{"compound": "galena (PbS)", "system": "(001)-oriented surface, 5.9 Å thick layer", "method": "vdW-DF-C09", "ionization potential [eV]": 4.59, "measured": "PbS (Fm-3m): ionisation energy = 5 eV (photoemission threshold)"}
{"compound": "AlN", "system": "C_N, 5.56% C doping, -0.5% biaxial strain in the (0001) plane", "method": "vdW-DF-cx", "remark": "doubtful", "total magnetic moment per cell [μB]": 1}